DFT results

Crystal & Space group & Functional & Result \\
\hline
InZn & P21/m & r2SCAN & shortest Zn–Zn bond length 2.56 Å; d_NN(Zn–In) 2.68 Å \\
AmCoCsSe3 & Cmcm & r2SCAN+rVV10 & d_NN(Co–Se) 2.41 Å; d_NN(Am–Se) 2.87 Å; d_NN(Cs–Se) 3.56 Å \\
benzene chromium tricarbonyl & P21/m & r2SCAN+rVV10 & d_NN(H–C) 1.08 Å; d_NN(C–O) 1.16 Å; d_NN(Cr–C) 1.81 Å \\
AgCuSn & F-43m & r2SCAN & d_NN(Cu–Ag) 2.65 Å; d_NN(Cu–Sn) 2.65 Å \\
CrGd2H2N2 & I4/mmm & r2SCAN & d_NN(Cr–H) 1.78 Å; d_NN(Cr–N) 2.06 Å; d_NN(Gd–N) 2.32 Å \\
C14H12IN3O6 & P-1 & r2SCAN+rVV10 & shortest C–C bond length 1.38 Å; d_NN(C–I) 2.10 Å \\
Si23Sn & Pm-3n & r2SCAN & shortest Si–Si bond length 2.36 Å; d_NN(Sn–Si) 3.23 Å \\
PdPuRbTe3 & P21/m & r2SCAN+rVV10 & d_NN(Pd–Te) 2.65 Å; d_NN(Pu–Te) 3.04 Å; d_NN(Rb–Te) 3.63 Å \\